Simulation summary

amorphous GaZnO_x (Ga/Zn = 2/1), O atom (bonded to 2 Ga and 1 Zn; 3.03 Å from the defect) at an O vacancy (charge 0; the missing O was bonded to 2 Ga and 1 Zn; nearest metals Ga at 1.5 Å, Ga at 1.5 Å, Zn at 2.3 Å, Ga at 2.9 Å and Ga at 3.3 Å) by r2SCAN meta-GGA (remark: such values missed their lab check; a learned potential made the glass; the sign means little, as η is near 1) => nuclear quadrupole coupling constant C_Q of ¹⁷O -4.64 MHz, quadrupolar asymmetry parameter ηQ 0.93
monoclinic hafnia, vacancy–Mg defect pair (V_O–Mg_Hf), on the O site with 3 Hf neighbours at a mean 2.08 Å, net spin 0 μB at charge +2 and 1 μB at charge +1 by DD-r2SCAN (remark: one charge is never the lowest (negative U); the host also self-traps holes; such values missed their lab check) => vertical photoionisation energy for hole release from charge state +2 5.67 eV
HfSiO4 (I41/amd), B on Si's site next to Ti on Hf's site, charge 0, spin 1/2, about Cs symmetry, nucleus: O with 1 Ti at 2.03 Å, 1 B at 2.27 Å and 1 Hf at 2.31 Å, with the most spin by HSE06 hybrid DFT (remark: a lower, rearranged state exists) => atomic p spin population ρp (PAW sphere) 0.736 electrons
GeSe in the amorphous state, reaction Ge-Ge + H2O → Ge-OH + H-Ge of one molecule with one Ge-Ge bond, at one 2.5 Å bond picked as typical, with the attacked Ge bonded to 2 Se and 2 Ge, and the leaving Ge to 2 Se and 2 Ge at angles of 92°, 99° and 144° to the bond by r2SCAN+rVV10 (remark: a learned potential made the glass) => ZPVE contribution to the reactant-complex energy (w.r.t. the infinitely separated molecule and glass) 0.07 eV, zero-point energy correction to the transition-state energy relative to the free gas and the empty glass -0.07 eV, ZPVE contribution to the reaction energy ΔEr (w.r.t. the gas-phase reactant and guest-free glass) 0.00 eV
low-cristobalite SiO₂(101) (single-silanol coverage: 4.9 nm⁻²), band of the O-H stretch of hydrogen-bonded OH bonded to Si (one mode per cell) at the reacting site after the step O-HfCl3* + MeNH2 → O-HfCl2(NHMe)* + HCl (earlier: HfCl4 binds at O-H and loses Cl as HCl), 1.6 nm² cell by DFT (PBEsol) (remark: not checked against measurements; another conformer than in r2SCAN+rVV10; the product may have lower forms; rough, from few k-points) => IR intensity per cell summed over both in-plane directions 2200 km/mol
a C vacancy with added 2 H near the interface of SiO2 on the polar faces of 4H-SiC, 3.8 Å into the 4H-SiC from interface 1, the Si face, (0001), of 4H-SiC against SiO2 by HSE06 hybrid DFT (remark: one site in one model; not checked against measurements) => binding energy (positive if bound) relative to 2 separate atoms of interstitial H 7.0 Å into the 4H-SiC (Fermi level at the VBM of 4H-SiC) 1.51 eV, binding energy (positive if bound) relative to 2 separate atoms of interstitial H 7.0 Å into the 4H-SiC (Fermi level at mid-gap of 4H-SiC) 4.68 eV, binding energy (positive if bound) relative to 2 separate atoms of interstitial H 7.0 Å into the 4H-SiC (Fermi level at the CBM of 4H-SiC) 1.85 eV
SiHMe3 adsorbed on hydroxylated bixbyite Y2O3(111), with 3.1 bridging OH per nm², coverage 0.52 per nm², reacted: split into SiC3H9 (on O) and H (on Y), 1 Si-H bond opened by rev-vdW-DF2//r2SCAN+rVV10 (remark: not checked against measurements; other products may be lower) => energy of reactive adsorption from the gas phase, negative for exothermic adsorption -1.01 eV
surface-bound C₂H₂ on aluminum-terminated NiAl(100) by optB88-vdW//rev-vdW-DF2 (remark: the same calculation in rev-vdW-DF2 missed its lab check) => adsorption energy (negative values indicate binding) -3.15 eV, formation energy ΔEf with respect to gaseous CH₄ and H₂ 1.28 eV
a-In–Ga–Zn–O with cation ratio In:Ga:Zn = 2:1:2, In atom (bonded to 5 O at 2.04 to 2.12 Å), defect-free, quenched sample 6 by HSE06 on r2SCAN geometries (remark: such values missed their lab check, which had only other elements; a learned potential made the glass) => QCC C_Q for In-115 243 MHz
Ru (ruthenium metal) (P6₃/mmc), free-standing (112̄0) nanofilm (thickness 0.68 nm), 5 atomic layers, with 5 H atoms/nm² adsorbed in an ordered layer on the top face, 300 K, current along [1-100] by RPBE on rescaled r2SCAN geometries (remark: not checked against measurements; functionals differ widely on its moments) => ballistic conductance per unit width 5.71 G₀/nm, area-specific ballistic conductance G_bal/A 0.647 ×10¹⁵ S/m², ballistic conductance per unit area normalised by its bulk value 0.468, fraction of bulk conductivity at the same constant scattering time 0.164, majority-spin fraction of the ballistic conductance 47 %, ballistic conductance normalized to the clean-film value in the same crystallographic direction 0.725
amorphous InGaO_x (In/Ga = 1/5), O atom (bonded to 4 Ga; 3.71 Å from the defect) at an O vacancy holding two H (charge 0; as two H on metals; the missing O was bonded to 3 Ga; nearest metals Ga at 2.0 Å, Ga at 2.1 Å, Ga at 2.5 Å, Ga at 3.4 Å and In at 3.5 Å) by r2SCAN meta-GGA (remark: such values missed their lab check; a learned potential made the glass) => nuclear quadrupole coupling constant C_Q of ¹⁷O 3.05 MHz, quadrupolar asymmetry parameter ηQ 0.35
β-Ga2O3 (C2/m), Au on Ga's site, on the Ga site with 6 O neighbours at a mean 2.00 Å, net spin 0 μB at charge +2 and 1 μB at charge +1 by r2SCAN meta-GGA (remark: this method missed its lab check) => transition level ε(2+/+) measured from the VBM 0.67 eV, transition level ε(2+/+) measured down from the CBM 2.35 eV